PBEsol run on Mg5S3TeSe (space group Imm2) (remark: doubtful) finished: CBM effective mass = 0.31 m0
r²SCAN run on Ti3CuZn2CdSi2 (space group Amm2) finished: formation energy from the elements = -0.30 eV per atom
HSE06 run on HfAuAl (space group P-6m2), neutral Hf-site vacancy (VHf), 36-atom cell, from the pure elements (remark: doubtful: it includes the strain energy of another functional's geometry) finished: formation energy E_f = 2.85 eV
PET-OMat-S (machine-learned potential) run on nickel monoselenide (NiSe) (space group P42/mnm), (101) surface plane, 9.3 Å film finished: specific surface energy = 0.46 J/m²
rev-vdW-DF2 run on Ta5Ru(110) surface (space group P4/mmm), 9.1 Å film finished: work function φ = 4.93 eV
r²SCAN run on Y2Sc2Ge2N (space group I4/mmm) finished: average DOS within approximately ±0.4 eV of the Fermi level = 0.612 states/eV per atom
rVV10 run on TiNb4Mo5(101) surface (space group P4/mmm), 12.5 Å film finished: average DOS within approximately ±0.2 eV of the Fermi level = 0.906 states/eV per atom
r²SCAN run on BaRuIrGe2(100) surface (space group I-4m2), 12.8 Å film finished: computed electronic band gap = 0.00 eV
N12 run on Cd5Hg3O8 (space group P1) finished: computed electronic band gap = 0.74 eV
PET-OMAD-S (machine-learned potential) run on Cs2VOF5 (space group I4mm) finished: Voigt–Reuss–Hill shear modulus = 6.16 GPa, E_VRH = 16.43 GPa, C11 = 25.52 GPa, C12 = 12.24 GPa, C13 = 12.24 GPa, C33 = 23.91 GPa
MACE-MPA-0 (machine-learned potential) run on LuScMn4C4 (space group F222) finished: formation energy from the elements = -0.38 eV per atom
r²SCAN run on Ta3Zn2N(001) surface (space group P4132), 6.9 Å film finished: specific surface energy = 2.91 J/m²
HSE06 run on La3NTeSe(010) surface (space group P21/m), 6.3 Å film (remark: doubtful: it includes the strain energy of another functional's geometry) finished: specific surface energy = 0.82 J/m²
LDA run on Mg2IrSi2 (space group P4/mbm), neutral Ir-site vacancy (VIr), 40-atom cell finished: average DOS within approximately ±0.4 eV of the Fermi level = 0.212 states/eV per atom
r²SCAN run on BaLaAu2Sn2(11-20) surface (space group P-3m1), 9.6 Å film finished: average nearest-neighbor distance = 2.929 Å, slab thickness between the outermost nuclei = 7.669 Å, shortest nearest-neighbor distance = 2.688 Å
LDA run on 1T-NbS2 (space group P-3m1) finished: average DOS within approximately ±0.4 eV of the Fermi level = 0.533 states/eV per atom